| compound | symmetry | method | bulk modulus [GPa] | measured |
|---|---|---|---|---|
| Mn₃B | #11 | r²SCAN | 100 | - |
| TiGdO₃ | #63 | r2SCAN+U | 197 | - |
| Mn₂BN | #194 | r²SCAN | 139 | - |
| ZnSiO3 | R-3 | r²SCAN | 35 | ZnSiO3 (ilmenite): bulk modulus 216 GPa (K' assumed 4, static compression XRD) |